Calculated properties

Task: estimate the PBEsol ΔSCF on r2SCAN+rVV10 geometries result for a surface Ga atom (bonded to 3 N, and to N of the adsorbate; level with the adsorbate-free surface's top heavy atom; Ga-N 1.86 to 1.96 Å, Ga-adsorbate N 2.01 Å) beside intact adsorbed Sn(NMe2)4 on bare, unpassivated (10-10) GaN (at a coverage of 1.01/nm²) (remark: its lab check passed, but had no case like this; its calibration, in a metal, may not carry over).
Answer: Ga 2p3/2 binding energy (referenced to the vacuum level of the adsorbate-free surface, calibrated to one measured line) 1121.45 eV

Task: estimate the r2SCAN ΔSCF on r2SCAN+rVV10 geometries result for a surface Ga atom (bonded to 3 O, and to N of the adsorbate; 1.3 Å below the adsorbate-free surface's top heavy atom) beside the adsorbed product of the step O-Sn(iPr)(NMe2)2* + H2O → O-Sn(iPr)(NMe2)(OH)* + HNMe2 (earlier: Sn(iPr)(NMe2)3 binds at O-H and loses NMe2 as HNMe2) on amorphous InGaZnO4 surface at a coverage of 6.9 OH per nm² (at a coverage of 0.86/nm²) (remark: its lab check passed, but had no case like this; one small patch, and a learned potential made the glass; the surface is metastable, as it has a lower form; its calibration, in a metal, may not carry over; the product may have lower forms).
Answer: Ga 2p3/2 binding energy (referenced to the vacuum level of the adsorbate-free surface, calibrated to one measured line) 1122.15 eV

Q: What does HSE06 ΔSCF on r2SCAN+rVV10 geometries give for a surface Ga atom (bonded to 5 O, and to F of the adsorbate; 1.9 Å below the adsorbate-free surface's top heavy atom; Ga-O 1.88 to 2.12 Å, Ga-adsorbate F 2.06 Å) beside intact adsorbed MoF6 on hydroxylated β-Ga2O3(010) at a terminal OH coverage of 5.8 nm⁻² and a bridging OH coverage of 5.8 nm⁻² (at a coverage of 0.73/nm²) (remark: its lab check passed, but had no case like this; its calibration, in a metal, may not carry over; at best metastable, as a reacted form is lower; a bond of the surface opens)?
A: The Ga 2p3/2 binding energy (referenced to the vacuum level of the adsorbate-free surface, calibrated to one measured line) is 1123.27 eV.

Task: estimate the HSE06 ΔSCF on r2SCAN+rVV10 geometries result for a Ga atom (bonded to 3 C, and to O of the surface) of intact adsorbed GaMe3 on bare anatase TiO2(101) (coverage 0.86 per nm²) (remark: its lab check passed, but had no case like this; its calibration, in a metal, may not carry over).
Answer: Ga 2p3/2 binding energy (referenced to the vacuum level of the adsorbate-free surface, calibrated to one measured line) 1121.38 eV

Q: What does r2SCAN ΔSCF on r2SCAN+rVV10 geometries give for a Ga atom (in C4H10Ga; bonded to 2 C, and to 3 Al of the surface) of reacted GaEt3 (split into C4H10Ga (on Al) and C2H5 (on Al)) on pristine Al(111) (at a coverage of 0.91/nm²) (remark: its lab check passed, but had no case like this; its calibration, in a metal, may not carry over; other products may be lower)?
A: The BE(Ga 2p3/2) relative to the Fermi edge with single-line experimental calibration is 1116.10 eV.

Q: What does r2SCAN ΔSCF on r2SCAN+rVV10 geometries give for a surface Ga atom (bonded to 3 As, and to N of the adsorbate; 0.6 Å below the adsorbate-free surface's top heavy atom) beside intact adsorbed NH3 on bare, unpassivated (110) In0.5Ga0.5As (at a coverage of 0.69/nm²) (remark: its lab check passed, but had no case like this; the alloy is an ordered stand-in; its calibration, in a metal, may not carry over)?
A: The Ga 2p3/2 binding energy (referenced to the vacuum level of the adsorbate-free surface, calibrated to one measured line) is 1121.83 eV.